Calculated properties

interstitial H atom beneath the Al3Ta(110) surface with Al termination, H in its lowest-energy position at depths up to 2.15 Å, 1.4 atoms nm⁻² by rev-vdW-DF2 (remark: this method missed its lab check on pure metals) -> energy change per hydrogen atom absorbed from H2 gas (negative if energy is released) 0.46 eV, energy with respect to surface-adsorbed H 0.41 eV
N at a subsurface interstitial site of Si-terminated tetragonal WSi2(112), N areal density 1.2 nm⁻², energetically preferred site between 2.15 and 4.3 Å deep by rev-vdW-DF2 (remark: this method missed its lab check on pure metals) -> E_abs = E(host + N) − E(host) − [E(NH3, gas) − 3/2 E(H2, gas)] 2.57 eV, energy with respect to surface-adsorbed N 2.70 eV
subsurface H_i in Cu(111), H in its lowest-energy position at depths up to 2.15 Å, 2.0 atoms nm⁻² by rev-vdW-DF2 (remark: this method missed its lab check on pure metals) -> energy change per hydrogen atom absorbed from H2 gas (negative if energy is released) 0.50 eV, energy with respect to surface-adsorbed H 0.70 eV
subsurface interstitial O under the Rh(111) surface, 1.8 O atoms/nm², most stable site 2.15 to 4.3 Å deep by r2SCAN+rVV10 on rescaled rev-vdW-DF2 geometries (remark: the same calculation in rev-vdW-DF2 missed its lab check on pure metals; the slab may have a lower magnetic state) -> absorption energy (μ_O = E(H2O) − E(H2), gas-phase references, exothermic negative) 3.46 eV, energy with respect to surface-adsorbed O 3.33 eV
subsurface interstitial C under the Si-terminated C54-TiSi2(111) surface, axes a < b < c, 1.5 C atoms/nm², most stable site up to 2.15 Å deep by BEEF-vdW on rescaled rev-vdW-DF2 geometries (remark: the same calculation in rev-vdW-DF2 missed its lab check on pure metals; the clean surface is partly reconstructed; a host atom moved far off its site) -> energy of absorption of carbon with respect to gaseous CH4 minus 2 H2 (negative when exothermic) 2.54 eV
subsurface interstitial F under the Al/Sc-terminated Al3Sc(111) surface, 1.1 F atoms/nm², most stable site 2.15 to 4.3 Å deep by r2SCAN+rVV10 on rescaled rev-vdW-DF2 geometries (remark: the same calculation in rev-vdW-DF2 missed its lab check on pure metals) -> energy change on inserting one F atom into the solid from gaseous HF with evolution of ½ H2 gas (negative if energy is released) 0.38 eV, energy with respect to surface-adsorbed F 2.31 eV
subsurface C_i in Ru(0001), C in its lowest-energy position at depths up to 2.15 Å, 1.7 atoms nm⁻² by BEEF-vdW on rescaled rev-vdW-DF2 geometries (remark: the same calculation in rev-vdW-DF2 missed its lab check on pure metals) -> energy of absorption of carbon with respect to gaseous CH4 minus 2 H2 (negative when exothermic) 2.38 eV, energy with respect to surface-adsorbed C 1.13 eV
interstitial Cl atom beneath the NiSi2(111) surface with Si termination, Cl in its lowest-energy position at depths up to 2.58 Å, 2.0 atoms nm⁻² by BEEF-vdW on rescaled rev-vdW-DF2 geometries (remark: the same calculation in rev-vdW-DF2 missed its lab check on pure metals; a host atom moved far off its site; metastable, as a structure with a displaced host atom lies over 1 eV lower) -> energy change on inserting one Cl atom into the solid from gaseous HCl with evolution of ½ H2 gas (negative if energy is released) 4.69 eV, energy with respect to surface-adsorbed Cl 5.93 eV
interstitial O atom beneath the NbSi2(10-12) surface with Si termination, O areal density 1.0 nm⁻², energetically preferred site between 2.15 and 4.3 Å deep by BEEF-vdW on rescaled rev-vdW-DF2 geometries (remark: the same calculation in rev-vdW-DF2 missed its lab check on pure metals) -> absorption energy (μ_O = E(H2O) − E(H2), gas-phase references, exothermic negative) 1.53 eV, energy with respect to surface-adsorbed O 2.93 eV
subsurface N_i in Mo(111), N areal density 1.9 nm⁻², energetically preferred site between 2.15 and 4.3 Å deep by r2SCAN+rVV10 on rescaled rev-vdW-DF2 geometries (remark: the same calculation in rev-vdW-DF2 missed its lab check on pure metals) -> E_abs = E(host + N) − E(host) − [E(NH3, gas) − 3/2 E(H2, gas)] 1.03 eV, energy with respect to surface-adsorbed N 1.66 eV
N in a subsurface interstitial site of stepped Ir(211), N in its lowest-energy position at depths up to 2.15 Å, 1.4 atoms nm⁻² by RPBE on rescaled rev-vdW-DF2 geometries (remark: the same calculation in rev-vdW-DF2 missed its lab check on pure metals) -> E_abs = E(host + N) − E(host) − [E(NH3, gas) − 3/2 E(H2, gas)] 2.82 eV, energy with respect to surface-adsorbed N 2.34 eV
interstitial B in the subsurface of Al/Ni-terminated NiAl(110), B areal density 1.4 nm⁻², energetically preferred site between 2.15 and 4.3 Å deep by BEEF-vdW on rescaled rev-vdW-DF2 geometries (remark: the same calculation in rev-vdW-DF2 missed its lab check on pure metals; a whole plane shifted sideways, so it may depend on the slab's size) -> E_abs = E(host + B) − E(host) − [E(BH3, gas) − 3/2 E(H2, gas)] 1.49 eV, energy with respect to surface-adsorbed B 1.56 eV
interstitial O atom beneath the IrSi(011) surface with Si termination, axes b < a < c, 1.3 O atoms/nm², most stable site 2.15 to 4.3 Å deep by rev-vdW-DF2 (remark: this method missed its lab check on pure metals; a whole plane shifted sideways, so it may depend on the slab's size) -> absorption energy (μ_O = E(H2O) − E(H2), gas-phase references, exothermic negative) 2.14 eV, energy with respect to surface-adsorbed O 2.09 eV
interstitial F in the subsurface of Ni/Si-terminated NiSi(111), axes b < a < c, 1.3 F atoms/nm², most stable site 2.15 to 4.3 Å deep by rev-vdW-DF2 (remark: this method missed its lab check on pure metals; a host atom moved far off its site) -> energy change on inserting one F atom into the solid from gaseous HF with evolution of ½ H2 gas (negative if energy is released) 2.45 eV, energy with respect to surface-adsorbed F 4.26 eV
subsurface interstitial H under the ferromagnetic Co(0001) surface, H in its lowest-energy position at depths up to 2.15 Å, 2.1 atoms nm⁻² by BEEF-vdW on rescaled rev-vdW-DF2 geometries (remark: the same calculation in rev-vdW-DF2 missed its lab check on pure metals) -> energy change per hydrogen atom absorbed from H2 gas (negative if energy is released) 0.47 eV, energy with respect to surface-adsorbed H 0.81 eV
subsurface interstitial C under the Si-terminated TaSi2(10-12) surface, 1.0 C atoms/nm², most stable site 2.15 to 4.3 Å deep by rev-vdW-DF2 (remark: this method missed its lab check on pure metals) -> energy of absorption of carbon with respect to gaseous CH4 minus 2 H2 (negative when exothermic) 4.06 eV, energy with respect to surface-adsorbed C 2.18 eV
subsurface H_i in Nb(110), H areal density 1.6 nm⁻², energetically preferred site between 2.15 and 4.3 Å deep by rev-vdW-DF2 (remark: this method missed its lab check on pure metals) -> energy change per hydrogen atom absorbed from H2 gas (negative if energy is released) -0.42 eV, energy with respect to surface-adsorbed H 0.49 eV
interstitial H atom beneath the Mo3Si(110) surface with Si termination, H in its lowest-energy position at depths up to 2.15 Å, 1.5 atoms nm⁻² by RPBE on rescaled rev-vdW-DF2 geometries (remark: the same calculation in rev-vdW-DF2 missed its lab check on pure metals) -> energy change per hydrogen atom absorbed from H2 gas (negative if energy is released) 0.82 eV, energy with respect to surface-adsorbed H 0.77 eV
subsurface C_i in Ta(110), C areal density 1.6 nm⁻², energetically preferred site between 2.15 and 4.3 Å deep by r2SCAN+rVV10 on rescaled rev-vdW-DF2 geometries (remark: the same calculation in rev-vdW-DF2 missed its lab check on pure metals) -> energy of absorption of carbon with respect to gaseous CH4 minus 2 H2 (negative when exothermic) 0.02 eV, energy with respect to surface-adsorbed C 0.05 eV
subsurface interstitial O under the Ru/Si-terminated CsCl-type RuSi(110) surface, O areal density 1.4 nm⁻², energetically preferred site between 2.15 and 4.3 Å deep by r2SCAN+rVV10 on rescaled rev-vdW-DF2 geometries (remark: the same calculation in rev-vdW-DF2 missed its lab check on pure metals) -> absorption energy (μ_O = E(H2O) − E(H2), gas-phase references, exothermic negative) 3.72 eV, energy with respect to surface-adsorbed O 3.99 eV
interstitial O in the subsurface of Al/Co-terminated CoAl(110), O areal density 1.5 nm⁻², energetically preferred site between 2.15 and 4.3 Å deep by BEEF-vdW on rescaled rev-vdW-DF2 geometries (remark: the same calculation in rev-vdW-DF2 missed its lab check on pure metals) -> absorption energy (μ_O = E(H2O) − E(H2), gas-phase references, exothermic negative) 2.27 eV, energy with respect to surface-adsorbed O 3.01 eV
subsurface interstitial H under the Si-terminated tetragonal MoSi2(112) surface, 1.2 H atoms/nm², most stable site 2.15 to 4.3 Å deep by r2SCAN+rVV10 on rescaled rev-vdW-DF2 geometries (remark: the same calculation in rev-vdW-DF2 missed its lab check on pure metals) -> energy change per hydrogen atom absorbed from H2 gas (negative if energy is released) 0.96 eV, energy with respect to surface-adsorbed H 1.60 eV
subsurface interstitial F under the Al-terminated γ-TiAl(110) surface, indices of the four-atom cell, 1.5 F atoms/nm², most stable site up to 2.15 Å deep by r2SCAN+rVV10 on rescaled rev-vdW-DF2 geometries (remark: the same calculation in rev-vdW-DF2 missed its lab check on pure metals; the slab may have a lower magnetic state) -> energy change on inserting one F atom into the solid from gaseous HF with evolution of ½ H2 gas (negative if energy is released) 0.54 eV, energy with respect to surface-adsorbed F 2.15 eV
interstitial O atom beneath the Al3Ti(110) surface with Al termination, O in its lowest-energy position at depths up to 2.15 Å, 1.4 atoms nm⁻² by BEEF-vdW on rescaled rev-vdW-DF2 geometries (remark: the same calculation in rev-vdW-DF2 missed its lab check on pure metals) -> absorption energy (μ_O = E(H2O) − E(H2), gas-phase references, exothermic negative) -0.30 eV, energy with respect to surface-adsorbed O 1.58 eV
subsurface interstitial H under the Sc-terminated ScSi(010) surface, axes c < a < b, 1.7 H atoms/nm², most stable site 2.15 to 4.3 Å deep by r2SCAN+rVV10 on rescaled rev-vdW-DF2 geometries (remark: the same calculation in rev-vdW-DF2 missed its lab check on pure metals) -> energy change per hydrogen atom absorbed from H2 gas (negative if energy is released) -0.22 eV, energy with respect to surface-adsorbed H 0.17 eV
subsurface interstitial C under the Pd(100) surface, 1.6 C atoms/nm², most stable site up to 2.15 Å deep by rev-vdW-DF2 (remark: this method missed its lab check on pure metals) -> energy of absorption of carbon with respect to gaseous CH4 minus 2 H2 (negative when exothermic) 1.34 eV, energy with respect to surface-adsorbed C 0.57 eV
subsurface interstitial H under the Al(111) surface, 2.0 H atoms/nm², most stable site 2.15 to 4.3 Å deep by RPBE on rescaled rev-vdW-DF2 geometries (remark: the same calculation in rev-vdW-DF2 missed its lab check on pure metals) -> energy change per hydrogen atom absorbed from H2 gas (negative if energy is released) 0.76 eV, energy with respect to surface-adsorbed H 0.40 eV
subsurface interstitial B under the Pt(111) surface, 2.1 B atoms/nm², most stable site 2.15 to 4.3 Å deep by rev-vdW-DF2 (remark: this method missed its lab check on pure metals) -> E_abs = E(host + B) − E(host) − [E(BH3, gas) − 3/2 E(H2, gas)] -1.40 eV, energy with respect to surface-adsorbed B 0.21 eV
subsurface interstitial H under the ferromagnetic Ni(111) surface, H in its lowest-energy position at depths up to 2.15 Å, 2.1 atoms nm⁻² by BEEF-vdW on rescaled rev-vdW-DF2 geometries (remark: the same calculation in rev-vdW-DF2 missed its lab check on pure metals) -> energy change per hydrogen atom absorbed from H2 gas (negative if energy is released) 0.33 eV, energy with respect to surface-adsorbed H 0.66 eV
subsurface interstitial H under the Si-terminated MnP-type RhSi(011) surface, axes b < a < c, 1.3 H atoms/nm², most stable site up to 2.15 Å deep by BEEF-vdW on rescaled rev-vdW-DF2 geometries (remark: the same calculation in rev-vdW-DF2 missed its lab check on pure metals) -> energy change per hydrogen atom absorbed from H2 gas (negative if energy is released) 0.79 eV, energy with respect to surface-adsorbed H 0.84 eV
interstitial P atom beneath the CoSi2(111) surface with Si termination, P in its lowest-energy position at depths up to 2.58 Å, 2.0 atoms nm⁻² by BEEF-vdW on rescaled rev-vdW-DF2 geometries (remark: the same calculation in rev-vdW-DF2 missed its lab check on pure metals; the thin clean slab is slightly more stable with its upper planes slid; metastable, as a structure with a displaced host atom lies over 1 eV lower) -> E_abs = E(host + P) − E(host) − [E(PH3, gas) − 3/2 E(H2, gas)] 2.49 eV, energy with respect to surface-adsorbed P 3.03 eV
interstitial N in the subsurface of Al/Ir-terminated IrAl(110), N in its lowest-energy position at depths up to 2.15 Å, 2.0 atoms nm⁻² by rev-vdW-DF2 (remark: this method missed its lab check on pure metals) -> E_abs = E(host + N) − E(host) − [E(NH3, gas) − 3/2 E(H2, gas)] 3.04 eV, energy with respect to surface-adsorbed N 1.96 eV